Computed values

When a (1 0 1) slab of Sc3ZnAl2 in P4/mmm (12.5 Å film) is calculated with PBEsol, the electron work function is 3.68 eV. We ran BEEF-vdW on the (100) surface of Pt4Pd3 in Immm (6.9 Å film) and found that its electron work function is 5.10 eV. We ran AM05 on a (0001) slab of Ta2Mo3 in R-3m (4.6 Å film) and found that its electron work function is 3.16 eV. We ran r²SCAN on a (1 0 0) slab of ScZn2Ga2 in I4/mmm (5.9 Å film) and found that its electron work function is 4.43 eV. We ran r²SCAN on a (0 1 0) slab of Ti4Mo in P2_1/m (4.4 Å film) and found that its electron work function is 3.87 eV. When the (100) surface of Fe3Al in I4/mmm (4.0 Å film) is calculated with HISS (remark: doubtful: the run may have ended in a false, metastable or unconverged electronic or spin state), the electron work function is 4.54 eV. When a (1 0 0) slab of RhPd8 in I4/mmm (8.2 Å film) is calculated with r²SCAN, the electron work function is 4.77 eV. When the (10-10) surface of ZrAuIn in P-62m (12.4 Å film) is calculated with BEEF-vdW, the electron work function is 4.11 eV. When the (11-20) surface of NiAgCu2 in R3m (5.2 Å film) is calculated with PBEsol, the electron work function is 4.47 eV. We ran LDA on a (1 1 0) slab of NbPd2 in I4/mmm (11.8 Å film) and found that its electron work function is 5.03 eV. When a (1 1 0) slab of CaYAgAl in F-43m (7.7 Å film) is calculated with r²SCAN, the electron work function is 3.47 eV. We ran r²SCAN on a (11-20) slab of Ti2VC in P6_3/mmc (5.9 Å film) and found that its electron work function is 3.19 eV. We ran HSEsol on a (0 1 0) slab of CuGe2P3 in Cc (5.7 Å film) (remark: doubtful) and found that its electron work function is 5.32 eV. We ran r²SCAN on a (1 0 0) slab of Ag8Sn3 in C2/m (13.6 Å film) and found that its electron work function is 4.22 eV. We ran r²SCAN+rVV10 on a sheet of GeSeTe in P21/m (2 layers) and found that its electron work function is 4.60 eV. We ran LDA on a (0001) slab of Ba3IrC3N3 in P6_3/m (8.6 Å film) and found that its electron work function is 1.45 eV.